{"formula": "amorphous InGaZnO4 of low density (5.53 g/cm³)", "case": "Ga atom (bonded to 4 O; 3.94 Å from the defect) at an O vacancy holding two H (charge 0; as two H on metals; the missing O was bonded to 4 In; nearest metals In at 2.1 Å, In at 2.3 Å, In at 2.3 Å, In at 2.5 Å and Zn at 3.5 Å)", "xc": "r²SCAN", "remark": "not checked against measurements; a learned potential made the glass; the structure isn't a minimum in HSE06; with the core hole its sign may differ", "initial-state Ga 1s binding-energy shift (relative to its element's mean in the defect-free film) [eV]": 0.18, "initial-state Ga 1s binding-energy shift (relative to the same atom without the defect) [eV]": 0.02}
{"formula": "amorphous Ga2O3", "case": "Ga atom (bonded to 5 O; 3.86 Å from the defect) at interstitial H (charge -1; as H on metal; nearest metals Ga at 1.5 Å, Ga at 3.0 Å, Ga at 3.1 Å, Ga at 3.1 Å and Ga at 3.2 Å)", "xc": "r²SCAN", "remark": "not checked against measurements; a learned potential made the glass; usually not the lowest form at this charge; without the cell's charged background, about 0.2 eV higher per unit of positive charge; with the core hole its sign may differ", "initial-state Ga 1s binding-energy shift (relative to its element's mean in the defect-free film) [eV]": -0.41, "initial-state Ga 1s binding-energy shift (relative to the same atom without the defect) [eV]": -0.19}
{"formula": "amorphous In-Ga-Zn oxide (In:Ga:Zn = 1:3:2)", "case": "Ga atom (bonded to 4 O; 3.78 Å from the defect) at an O vacancy (charge +2; the missing O was bonded to 1 In and 2 Ga; nearest metals Ga at 2.2 Å, In at 2.6 Å, Ga at 3.0 Å, Zn at 3.4 Å and In at 3.5 Å)", "xc": "r²SCAN", "remark": "not checked against measurements; a learned potential made the glass; includes a lasting rearrangement of the glass; without the cell's charged background, about 0.2 eV higher per unit of positive charge; with the core hole its sign may differ", "initial-state Ga 1s binding-energy shift (relative to its element's mean in the defect-free film) [eV]": -0.11, "initial-state Ga 1s binding-energy shift (relative to the same atom without the defect) [eV]": -0.24}
{"formula": "amorphous gallium zinc oxide with an atomic Ga:Zn ratio of 5:1", "case": "Ga atom (bonded to 4 O; 3.20 Å from the defect) at an O vacancy holding two H (charge 0; as two H on metals; the missing O was bonded to 2 Ga and 2 Zn; nearest metals Zn at 1.8 Å, Ga at 2.0 Å, Ga at 2.1 Å, Zn at 2.3 Å and Ga at 3.3 Å)", "xc": "r²SCAN", "remark": "not checked against measurements; a learned potential made the glass; with the core hole its sign may differ", "initial-state Ga 1s binding-energy shift (relative to its element's mean in the defect-free film) [eV]": -0.27, "initial-state Ga 1s binding-energy shift (relative to the same atom without the defect) [eV]": 0.11}
{"formula": "amorphous indium gallium oxide with an atomic In:Ga ratio of 1:5", "case": "Ga atom (bonded to 5 O; 3.72 Å from the defect) at an O vacancy holding one H (charge -1; as H on metal; the missing O was bonded to 3 Ga; nearest metals Ga at 2.1 Å, Ga at 2.2 Å, Ga at 2.3 Å, Ga at 3.1 Å and Ga at 3.7 Å)", "xc": "r²SCAN", "remark": "not checked against measurements; a learned potential made the glass; metals trap two of the electrons, and in HSE06 such forms are almost never as stable as charge +1; includes a lasting rearrangement of the glass; without the cell's charged background, about 0.2 eV higher per unit of positive charge; with the core hole its sign may differ", "initial-state Ga 1s binding-energy shift (relative to its element's mean in the defect-free film) [eV]": -0.21, "initial-state Ga 1s binding-energy shift (relative to the same atom without the defect) [eV]": -0.07}
{"formula": "a-In–Ga–Zn–O with cation ratio In:Ga:Zn = 2:2:1", "case": "Ga atom (bonded to 4 O; 3.57 Å from the defect) at interstitial H (charge +1; as a hydroxyl; nearest metals Ga at 2.3 Å, Zn at 2.5 Å, Zn at 2.9 Å, In at 3.0 Å and In at 3.1 Å)", "xc": "r²SCAN", "remark": "not checked against measurements; a learned potential made the glass; without the cell's charged background, about 0.2 eV higher per unit of positive charge; with the core hole its sign may differ", "initial-state Ga 1s binding-energy shift (relative to its element's mean in the defect-free film) [eV]": -0.31, "initial-state Ga 1s binding-energy shift (relative to the same atom without the defect) [eV]": 0.07}